Formula & Symmetry & Theory & Result \\
\hline
Fr$_{2}$TcF$_{6}$ & Fm$\bar{3}$m, No. 225 & r2SCAN & absolute local spin moment on Tc including SOC 1.72 Bohr magnetons; net spin moment with SOC 3.00 μB per formula unit \\
Mg$_{3}$Ni$_{2}$Ir$_{3}$B & P$\bar{6}$2m, No. 189 & r2SCAN & absolute local spin moment on Ni including SOC 0.53 Bohr magnetons; net spin moment with SOC 1.35 μB per formula unit \\
Na$_{2}$CoTeO$_{6}$ & Cc, No. 9 & r2SCAN+U & absolute local spin moment on Co including SOC 0.96 Bohr magnetons \\
CsLiPuBr$_{5}$ & C2/c, No. 15 & r2SCAN+rVV10 & absolute local spin moment on Pu including SOC 4.63 Bohr magnetons; net spin moment with SOC 4.85 μB per formula unit \\
Na2CrPa2Se6 & P-1 & r2SCAN+rVV10 & absolute local spin moment on Cr including SOC 3.58 Bohr magnetons; absolute local spin moment on Pa including SOC 0.84 Bohr magnetons \\
YHfCo$_{2}$Zn & Imm2, No. 44 & r2SCAN & absolute local spin moment on Co including SOC 0.94 Bohr magnetons \\
Li$_{4}$MnPtO$_{6}$ & C2, No. 5 & r2SCAN+U & absolute local spin moment on Mn including SOC 2.66 Bohr magnetons; net spin moment with SOC 3.00 μB per formula unit \\
Na$_{3}$AcNp$_{2}$Te$_{6}$ & C2/m, No. 12 & r2SCAN+rVV10 & absolute local spin moment on Np including SOC 3.72 Bohr magnetons; net spin moment with SOC 7.77 μB per formula unit \\
VNiPt$_{14}$ & P4/mmm, No. 123 & r2SCAN & absolute local spin moment on V including SOC 1.04 Bohr magnetons; absolute local spin moment on Ni including SOC 1.07 Bohr magnetons \\
RbMnPuBr$_{6}$ & P$\bar{3}$1c, No. 163 & r2SCAN+U+rVV10 & absolute local spin moment on Mn including SOC 4.56 Bohr magnetons; absolute local spin moment on Pu including SOC 4.63 Bohr magnetons \\
Sr$_{2}$CaIrO$_{6}$ & Fm$\bar{3}$m, No. 225 & r2SCAN & absolute local spin moment on Ir including SOC 1.08 Bohr magnetons; absolute local spin moment on O including SOC 0.14 Bohr magnetons \\
Sc2US4 & No. 63 & r2SCAN & absolute local spin moment on U including SOC 2.41 Bohr magnetons; net spin moment with SOC 2.89 μB per formula unit \\